First-principles data

formula; system; functional; remark; core-level Pt 4f7/2 binding energy (from the Fermi level, calibrated to one measured line) [eV]; core-level Pt 4f7/2 binding-energy shift (relative to the substrate's own line) [eV]; initial-state part of the Pt 4f7/2 shift (relative to the substrate's own line) [eV]; final-state (screening) part of the Pt 4f7/2 shift (relative to the substrate's own line) [eV]
bare Pt(111) surface; "surface Pt atom (bonded to 9 Pt, and to W of the adsorbate; level with the adsorbate-free surface's top heavy atom) beside the adsorbed product of the step W(CO)6 → W(CO)5* + CO*, coverage 0.94 per nm²"; r2SCAN ΔSCF on r2SCAN+rVV10 geometries; "its lab check passed, but had no case like this; the program warned about the relaxation's electronic state; the product may have lower forms"; 71.32; 0.26; 0.06; 0.20